formula	symmetry	method	remark	bulk modulus [GPa]
Cd2 Mg2 Se5 Zn1	Imm2	DFT (PBEsol)	-	52
KAgF6	R-3m	DFT-LDA	-	32
Al3 Ba1 Ga4	P4/mmm	PET-OMat-S (machine-learned potential)	-	51
C2 Ge1 Si9	P3m1	DFT (PBEsol)	-	103
AgCu2AsSe4	I-42m	PET-MAD-S 1.6 (machine-learned potential)	-	61
Au1 Cs1 Cu1 Te2	Cmme	HSE06 hybrid DFT	doubtful: it relaxed to a cell whose proportions differ from the given one's by over 8%	10
Al3 Cu1 P2 Se2	P-4m2	DFT (PBEsol)	-	80
LaNi5Al2	I4/mmm	DFT (PBEsol)	-	132
Co2 O6 Sb1 Sc1	R3	PET-OMat-S (machine-learned potential)	not the ground state	166
Al4 As1 P1 Sb2	Amm2	DFT (PBEsol)	-	64
Ag2 Al1 Cu1	I4/mmm	HSE06 hybrid DFT	doubtful: it relaxed to a cell whose proportions differ from the given one's by over 8%	106
ZnZr3	P-6m2	PET-OMat-S (machine-learned potential)	-	79
As2 Ba3 In2 P2	C2	DFT (PBEsol)	-	42
Ir1 Ru3	P6<sub>3</sub>/mmc	r2SCAN meta-GGA	-	353
Ba1 Li2 O4 Zr1	I-42m	DFT (PBEsol)	-	74
Hf4 In1 N2 Zn1	P-6m2	SevenNet-0 (machine-learned potential)	-	141